| Crystal | Space group | System | Method | Remark | Energy relative to the ferromagnetic start [meV per Mn atom] |
|---|---|---|---|---|---|
| Mn₂Sb₂Te₅ | P-3m1 | NSP calculation | LDA | doubtful: it includes the strain energy of another functional's geometry | 562.6 |
| MgMn₆Sn₆ | P6/mmm | NSP calculation | revPBE | doubtful: it includes the strain energy of another functional's geometry | 532.1 |
| huebnerite MnO₄W | - | NSP calculation | r²SCAN | doubtful: it includes the strain energy of another functional's geometry | 2752 |
| half-Heusler MnPdSb | F-43m | no spin | SCAN | doubtful: it includes the strain energy of another functional's geometry | 3145 |
| MnO₄S | Cmcm | NSP calculation | GGA-PBE | doubtful: it includes the strain energy of another functional's geometry | 2872 |
| D023 MnPd₃ | - | AFM, alternating (100) planes | PW91 | doubtful: it includes the strain energy of another functional's geometry | -62.73 |
| B₄Mn | Immm | AFM, alternating (001) planes | GGA-PBE | doubtful: it includes the strain energy of another functional's geometry | -6.98 |
| Ba₂F₂Mn₂OSe₂ | I4/mmm | NSP calculation | PBE+U | doubtful: it includes the strain energy of another functional's geometry | 3852 |